With one-shot HSE06 on r2SCAN+rVV10 orbitals and geometries, we obtain for a free-standing (100) slab of monoclinic (P21/c) HfO2 with 6 cation layers (27 Å² surface cell, 3 H2O added to each of the top and bottom faces) (remark: not checked against measurements; some molecules are loosely bound and turn easily; sensitive to the arrangement of H; the k-mesh can miss a band edge) an E_vac − E_VBM at the surface with the higher E_vac of 8.50 eV, a lower of the two faces' vacuum levels minus the valence band edge energy of 7.26 eV, a higher-vacuum-level-side electron affinity of 2.54 eV, an electron affinity χ at the face with the lower vacuum level of 1.31 eV and a computed energy band gap (counting any surface states) of 5.96 eV.
With one-shot HSE06 on r2SCAN+rVV10 orbitals and geometries, we obtain for an unsupported 8-cation-layer (101) slab cleaved from ferroelectric o-ZrO2 (Pca21) (c as the polar axis, uptake of 3 HCl per surface in a 37 Å² cell) (remark: not checked against measurements; it may have no barrier to the lower form; sensitive to the arrangement of H; only metastable; the k-mesh can miss a band edge) an IP of the P+ surface of 7.86 eV, an ionisation energy I of the surface with negative bound charge of 8.23 eV, an electron affinity χ of the positively poled surface of 4.04 eV, an EA (negative polar face) of 4.42 eV and a computed energy band gap (counting any surface states) of 3.81 eV.
With r2SCAN+rVV10, we obtain for an unsupported 6-cation-layer (100) slab cleaved from ferroelectric o-Hf0.5Zr0.5O2 (Pca21) (Ps along c, interleaved Hf and Zr atomic layers, double-sided HF adsorption, 1 per side per 26 Å² cell) (remark: the same calculation in HSE06 missed its lab check; sensitive to the arrangement of H; the k-mesh can miss a band edge) a bulk-referenced ionization potential of the positively polarized surface of 7.91 eV and a bulk-referenced IP on the negative side of the polarization of 8.12 eV.
Calculations on a free-standing rock-salt (Fm-3m) AlN(110) slab with 16 cation layers (without adsorbed species) with r2SCAN+rVV10 (remark: the same calculation in HSE06 missed its lab check; the k-mesh can miss a band edge) yield an E_vac − E_VBM(bulk) averaged over both surfaces of 5.56 eV.
Calculations on a free-standing rutile (P42/mnm) TiO2(101) slab with 6 cation layers (2×1 surface unit cell, area 50 Å², H2O adsorbed on both sides, 7 on each) with one-shot HSE06 on r2SCAN+rVV10 orbitals and geometries (remark: not checked against measurements; some molecules are loosely bound and turn easily; sensitive to the arrangement of H; the k-mesh can miss a band edge) yield an E_vac − E_VBM at the surface with the higher E_vac of 7.63 eV and a lower of the two faces' vacuum levels minus the valence band edge energy of 7.51 eV.
Calculations on a free-standing (11-20) film of 6 cation layers cut from α (corundum, R-3c) Al2O3 (indexed on a 4.8 × 4.8 × 13.0 Å cell, at +2% biaxial strain, bare) with one-shot HSE06 on r2SCAN+rVV10 orbitals and geometries (remark: not checked against measurements; the k-mesh can miss a band edge) yield a VBM depth below the mean vacuum level of the two faces of 8.01 eV, an Eea averaged over the two sides of 3.06 eV and a computed energy band gap (counting any surface states) of 4.95 eV.
With one-shot HSE06 on r2SCAN+rVV10 orbitals and geometries, we obtain for an unsupported 4-cation-layer slab model of the (01-12) surface of α-Ga2O3 (corundum, R-3c) (indices in the a, b, c = 5.0, 5.0, 13.4 Å setting, adsorbate-free) (remark: not checked against measurements; the k-mesh can miss a band edge) a VBM depth below the mean vacuum level of the two faces of 7.78 eV, an Eea averaged over the two sides of 3.77 eV and a computed energy band gap (counting any surface states) of 4.02 eV.
With r2SCAN+rVV10, we obtain for a free-standing (11-20) film of 10 cation layers cut from wurtzite (P63mc) GaN (with 1 HCl taken up on each face per 29 Å² cell) (remark: not checked against measurements; sensitive to the arrangement of H; the k-mesh can miss a band edge) a VBM depth below the mean vacuum level of the two faces of 7.00 eV, an Eea averaged over the two sides of 4.86 eV and a computed energy band gap (counting any surface states) of 2.15 eV.
Calculations on a free-standing (110) film of 6 cation layers cut from α-PbO2-type (Pbcn) SnO2 (indexed on a 4.7 × 5.7 × 5.2 Å cell, bare) with one-shot HSE06 on r2SCAN+rVV10 orbitals and geometries (remark: this method missed its lab check; the k-mesh can miss a band edge) yield an E_vac − E_VBM(bulk) averaged over both surfaces of 8.77 eV.
Calculations on a free-standing rutile (P42/mnm) GeO2(101) slab with 3 cation layers (without adsorbed species) with r2SCAN+rVV10 (remark: not checked against measurements; it may have no barrier to the lower form; only metastable; the k-mesh can miss a band edge) yield a VBM depth below the mean vacuum level of the two faces of 7.68 eV, an Eea averaged over the two sides of 5.30 eV and a computed energy band gap (counting any surface states) of 2.38 eV.